Computed values

Crystal, System, Theory, Remark, Change in the ferromagnetic slab's spin magnetic moment on monolayer formation [μB per molecule]
bare Ni(111), "ordered monolayer of the carboxylic acid C9H18O2 (R-COOH → RCOO* + ½ H2, R = octyl), 3.85 molecules per nm², 1 per cell", optB88-vdW on rev-vdW-DF2 geometries, not checked against measurements; uncertain by about 0.2 μB, 0.1
clean Co(0001), "ordered monolayer of the phosphonic acid C7H9O3P (R-PO(OH)2 → RPO3H* + ½ H2, R = benzyl), 4.76 × 10¹⁴ molecules/cm², 2 per cell", BEEF-vdW on rev-vdW-DF2 geometries, not checked against measurements; uncertain by about 0.2 μB, -0.1